{"formula": "amorphous SiO2 with 4.1×10¹⁴ OH/cm²", "case": "reaction O-H* + Si2Cl6 → O-SiCl3* + SiHCl3, supercell area 1.45 nm², p_gas = 10 Pa", "xc": "transition-state theory on ωB97M-V//r²SCAN+rVV10", "remark": "r2SCAN+rVV10 missed its lab check on sticking probabilities; a lower path may exist; one patch of a glass that a learned potential made; the slab has a lower form; with estimated vibrations", "log10 of the net rate per site in s⁻¹, ignoring competing reactions (150 °C)": -13.6, "log10 of the net rate per site in s⁻¹, ignoring competing reactions (250 °C)": -11.3, "log10 of the net rate per site in s⁻¹, ignoring competing reactions (350 °C)": -9.8, "log10 of the net rate per site in s⁻¹, ignoring competing reactions (450 °C)": -8.6}
{"formula": "a-Si3N4 with 4.3 NH2/nm² and 4.3 NH/nm²", "case": "reaction N-H* + Ru(EtCp)(dmpd) → N-Ru(dmpd)* + EtCpH (Ru(EtCp)(dmpd) = (2,4-dimethylpentadienyl)(ethylcyclopentadienyl)ruthenium) at a full inhibitor layer of butanal (bound by butanal → C4H8O*; 0.9 per nm²), supercell area 1.16 nm², p_gas = 10 Pa", "xc": "transition-state theory on HSE06-D3(BJ)//r²SCAN+rVV10", "remark": "not checked against measurements; crowded by its periodic images; its edge-sharing tetrahedra may be unusually reactive; one patch of a glass that a learned potential made; the product can fall back, so it assumes a further step that takes 1 s; the slab has a lower form; with estimated vibrations", "log10 of the net rate per site in s⁻¹, ignoring competing reactions (150 °C)": -21.6, "log10 of the net rate per site in s⁻¹, ignoring competing reactions (250 °C)": -17.9, "log10 of the net rate per site in s⁻¹, ignoring competing reactions (350 °C)": -15.0}
{"formula": "clean Ru(0001)", "case": "reaction Ru(PhEt)(Et-chd) → Ru(PhEt)* + Et-chd* (Ru(PhEt)(Et-chd) = (1-ethyl-1,4-cyclohexadiene)(ethylbenzene)ruthenium) at a full inhibitor layer of pyridine (bound by pyridine → pyridine*; 2.5 per nm²), supercell area 1.57 nm², p_gas = 10 Pa", "xc": "transition-state theory on optB88-vdW//r²SCAN+rVV10", "remark": "not checked against measurements; from a constrained structure, not a true saddle; its electronic state is in doubt; the final products' energy is unknown; the inhibitors move aside, over an unknown barrier; with estimated vibrations", "log10 of the net rate per site in s⁻¹, ignoring competing reactions (150 °C)": -41.6, "log10 of the net rate per site in s⁻¹, ignoring competing reactions (250 °C)": -33.7, "log10 of the net rate per site in s⁻¹, ignoring competing reactions (350 °C)": -28.3}
{"formula": "amorphous HfO2 with 6.7×10¹⁴ OH/cm²", "case": "reaction SiMe3(NHSiMe3) → SiMe3* + NHSiMe3* (SiMe3(NHSiMe3) = hexamethyldisilazane), supercell area 1.19 nm², p_gas = 10 Pa", "xc": "transition-state theory on ωB97M-V//r²SCAN+rVV10", "remark": "r2SCAN+rVV10 missed its lab check on sticking probabilities; a product has no bond to the surface, and might desorb; one patch of a glass that a learned potential made; the product can fall back, so it assumes a further step that takes 1 s; with estimated vibrations", "log10 of the net rate per site in s⁻¹, ignoring competing reactions (150 °C)": -6.9, "log10 of the net rate per site in s⁻¹, ignoring competing reactions (250 °C)": -8.7, "log10 of the net rate per site in s⁻¹, ignoring competing reactions (350 °C)": -10.0, "log10 of the net rate per site in s⁻¹, ignoring competing reactions (450 °C)": -10.9}